Computed values

transition-state theory on rev-vdW-DF2//r2SCAN+rVV10 (no better than guessing on published processes) run on adsorbate-free TiN(100) versus a-Si₃N₄ with coverages of 4.3 NH₂ nm⁻² and 4.3 NH nm⁻², initial uptake of RuO4 after the inhibitor benzotriazole (100 Pa; a full layer wherever it stays), precursor pressure of 10 Pa (remark: this method missed its lab check on sticking probabilities; first steps on ideal surfaces, not a film's selectivity; one patch of a glass that a learned potential made; the limits are for a further step that takes 1 s or no time; the slab has a lower form; this approach missed its lab check on selectivity; uptake on Si3N4 may be too low; uptake on TiN(100) is rough) finished: lower limit of log10(uptake rate on TiN(100) / uptake rate on Si₃N₄) at 350 °C = 0.5, upper limit of log10 of the uptake rate on TiN(100) over that on Si₃N₄ at 350 °C = 2.3